Computed values

crystal & space group & functional & remark & average DOS within approximately ±0.2 eV of the Fermi level [states/eV per atom] \\
\hline
orthorhombic AuSbS & Pmn2$_1$ & DFT (r2SCAN) & doubtful: it relaxed to a cell whose proportions differ from the given one's by over 8% & 0.130 \\